rev-vdW-DF2//r2SCAN+rVV10 gives tricarbonyl(1,3-cyclohexadiene)ruthenium adsorbed on a full inhibitor layer of trimethoxy(propyl)silane (bound by Si(nPr)(OMe)3 + H* → SiC5H13O2* + CH4O; 2.8 per nm²), less one molecule per cell, on amorphous SiO₂ with 4.1 OH/nm² (surface cell area 1.45 nm²) (remark: not checked against measurements; one patch of a glass that a learned potential made; the slab has a lower form) a molecular E_ads, negative for exothermic adsorption of -0.66 eV. r2SCAN+rVV10 gives RuO4 adsorbed on TiN(111) terminated by a full O overlayer where the next N plane would sit, with one H per three O (surface cell area 0.93 nm²) (remark: not checked against measurements; includes a rearrangement of the surface) a molecular E_ads, negative for exothermic adsorption of -3.50 eV. r2SCAN+rVV10 predicts that HfCl4 adsorbed on a full inhibitor layer of 1,2-ethanedithiol (bound by ethanedithiol + NH2* → C2H5S2* + NH3; 3.4 per nm²) on amorphous Si₃N₄ with surface densities of 4.3 NH₂ and 4.3 NH per nm² (surface cell area 1.16 nm²) (remark: not checked against measurements; one patch of a glass that a learned potential made; the reference layer relaxed to a lower form; the slab has a lower form) has a molecular E_ads, negative for exothermic adsorption of -1.26 eV. optB88-vdW//r2SCAN+rVV10 gives tetraisopropoxohafnium adsorbed on a full inhibitor layer of acetic acid (bound by AcOH → C2H3O2* + ½ H2; 7.4 per nm²), less one molecule per cell, on clean tungsten (110) surface (surface cell area 1.48 nm²) (remark: not checked against measurements) a molecular E_ads, negative for exothermic adsorption of -1.02 eV. HSE06-D3(BJ)//r2SCAN+rVV10 predicts that Mo(CO)6 adsorbed on a full inhibitor layer of ethanethiol (bound by EtSH + OH* → C2H5S* + H2O; 4.5 per nm²), less one molecule per cell, on amorphous Al₂O₃ with 7.2 OH/nm² (surface cell area 1.11 nm²) (remark: not checked against measurements; one patch of a glass that a learned potential made; the slab has a lower form) has a molecular E_ads, negative for exothermic adsorption of -0.75 eV. rev-vdW-DF2//r2SCAN+rVV10 predicts that dichlorobis(cyclopentadienyl)hafnium adsorbed on a full inhibitor layer of butanethiol (bound by BuSH + OH* → C4H9S* + H2O; 3.3 per nm²) on amorphous HfO₂ with 6.7 OH/nm² (surface cell area 1.19 nm²) (remark: not checked against measurements; one patch of a glass that a learned potential made) has a molecular E_ads, negative for exothermic adsorption of -0.74 eV. r2SCAN+rVV10 gives trimethoxy(propyl)silane adsorbed on bare Cu(111) (1.48 nm² cell) a molecular E_ads, negative for exothermic adsorption of -1.28 eV. optB88-vdW//r2SCAN+rVV10 predicts that Mo(CO)6 adsorbed on a full inhibitor layer of pyrrole (bound by pyrrole → C4H4N* + ½ H2; 4.6 per nm²), less one molecule per cell, on clean molybdenum (110) surface (surface cell area 1.54 nm²) (remark: not checked against measurements) has a molecular E_ads, negative for exothermic adsorption of -0.57 eV.